Calculations on GdSbO$_{3}$ (P2$_{1}$/m) with DFT-r2SCAN yield a magnetic moment per atom of 0.00 μB/atom. Calculations on the magnesium indium silicide MgInSi (Pnma) with DFT-r2SCAN yield a magnetic moment per atom of 0.00 μB/atom. With DFT-HSE06, we obtain for FeMoO3 (C2/m) a magnetic moment per atom of 0.00 μB/atom. With r²SCAN+U, we obtain for the lanthanum copper iron oxide La$_{4}$Cu$_{3}$FeO$_{12}$ (R$\bar{3}$) a magnetic moment per atom of 0.15 μB/atom. With r²SCAN+U, we obtain for Na$_{2}$CaMn$_{3}$Si$_{6}$O$_{18}$ (P1) a magnetic moment per atom of 0.00 μB/atom. With r²SCAN+rVV10, we obtain for ZnTiSb2O6 (P2/c) a magnetic moment per atom of 0.00 μB/atom. With DFT-r2SCAN, we obtain for Fe$_{9}$Ni$_{2}$Ir$_{5}$ intermetallic (P4/mmm) a magnetic moment per atom of 2.14 μB/atom. With r²SCAN+rVV10, we obtain for MoGe$_{3}$P$_{5}$ (P23) a magnetic moment per atom of 0.00 μB/atom. With DFT-r2SCAN, we obtain for In2N (P-4m2) a magnetic moment per atom of 0.00 μB/atom. Calculations on the indium titanium tungsten nitride InTiWN$_{2}$ (Amm2) with DFT-r2SCAN yield a magnetic moment per atom of 0.00 μB/atom. Calculations on MnFeSn intermetallic (Cmcm) with DFT-r2SCAN yield a magnetic moment per atom of 0.00 μB/atom. Calculations on FeAu3As (I4/mmm) with r²SCAN+rVV10 yield a magnetic moment per atom of 0.00 μB/atom. Calculations on the platinum scandium indium telluride Pt$_{2}$ScInTe$_{5}$ (P$\bar{1}$) with r²SCAN+rVV10 yield a magnetic moment per atom of 0.00 μB/atom. With DFT-r2SCAN, we obtain for Cr$_{5}$CoGa$_{2}$ intermetallic (P4/mmm) a magnetic moment per atom of 0.35 μB/atom. Calculations on the silver magnesium aluminum selenide AgMg$_{2}$AlSe$_{4}$ (I$\bar{4}$2m) with r²SCAN+rVV10 yield a magnetic moment per atom of 0.00 μB/atom. Calculations on monoclinic CrRuO4 (#14) with DFT-r2SCAN yield a magnetic moment per atom of 0.00 μB/atom.